Calculated properties

DD-PBE0 gives missing oxygen atom in amorphous In-Zn oxide with an In-to-Zn atomic ratio of 1:2 (mean over sites) (remark: a learned potential made the glass; may be too deep; leaves out levels buried in the valence band, so may be too shallow; some of its traps are shallow in r2SCAN, and may ionise in a larger cell) an occupied defect Kohn–Sham eigenvalue relative to the CBM, charge 0 of -1.64 eV. DD-PBE0 gives an O vacancy holding one H in amorphous Ga-Zn oxide (Ga:Zn = 1:5) (mean over sites) (remark: a learned potential made the glass; not checked against measurements; leaves out levels buried in the valence band, so may be too shallow; some of its traps are shallow in r2SCAN, and may ionise in a larger cell) an occupied defect Kohn–Sham eigenvalue relative to the CBM, charge -1 of -1.92 eV. HSE06 gives hydrogen-occupied oxygen vacancy (one H) in amorphous InGaZnO4 (mean over 3 sites with 1 In + 1 Ga + 2 Zn around the site) (remark: a learned potential made the glass; not checked against measurements; leaves out levels buried in the valence band; some of its traps are shallow in r2SCAN, and may ionise in a larger cell) an occupied defect Kohn–Sham eigenvalue relative to the CBM, charge -1 of -0.62 eV. DD-PBE0 predicts that missing oxygen atom in amorphous In-Zn oxide with an In-to-Zn atomic ratio of 2:1 (mean over sites) (remark: a learned potential made the glass; may be too deep; leaves out levels buried in the valence band, so may be too shallow; some of its traps are shallow in r2SCAN, and may ionise in a larger cell) has an occupied defect Kohn–Sham eigenvalue relative to the CBM, charge 0 of -1.41 eV. DD-PBE0 predicts that amorphous indium gallium zinc oxide (In:Ga:Zn = 4:1:1 in atomic ratio) with interstitial hydrogen (mean over sites) (remark: a learned potential made the glass; not checked against measurements; leaves out levels buried in the valence band, so may be too shallow; some of its traps are shallow in r2SCAN, and may ionise in a larger cell) has a filled Kohn-Sham defect level relative to the conduction band minimum (charge -1, as a hydroxyl beside two trapped electrons) of -1.35 eV. r²SCAN gives H_O (one H on an O site) in amorphous In-Ga-Zn oxide with In:Ga:Zn = 3:1:2 (mean over sites) (remark: a learned potential made the glass; not checked against measurements; leaves out levels buried in the valence band, so may be too shallow; some of its traps are shallow in r2SCAN, and may ionise in a larger cell) an occupied defect Kohn–Sham eigenvalue relative to the CBM, charge -1 of -0.05 eV. HSE06 predicts that V_O in a-In-Ga-Zn-O (In:Ga:Zn = 2:3:1) (mean over 3 sites with 2 In + 1 Ga around the O site) (remark: a learned potential made the glass; probably too shallow; leaves out levels buried in the valence band; some of its traps are shallow in r2SCAN, and may ionise in a larger cell) has an occupied defect Kohn–Sham eigenvalue relative to the CBM, charge 0 of -1.12 eV. DD-PBE0 gives an O vacancy holding one H in amorphous In-Ga-Zn oxide (In:Ga:Zn = 1:1:2) (mean over sites) (remark: a learned potential made the glass; not checked against measurements; leaves out levels buried in the valence band, so may be too shallow; some of its traps are shallow in r2SCAN, and may ionise in a larger cell) an occupied defect Kohn–Sham eigenvalue relative to the CBM, charge -1 of -1.80 eV.